Simulation summary

La3Ag2In9 (Immm) by r2SCAN -> atomic volume 26 A^3/atom
SbSc8 (I4/mmm) by r2SCAN -> atomic volume 24 A^3/atom
C16H16ClNO2S (P-1) by r2SCAN+rVV10 -> atomic volume 10 A^3/atom
CaMn2(P2O7)2 (P1) by r2SCAN+U -> atomic volume 12 A^3/atom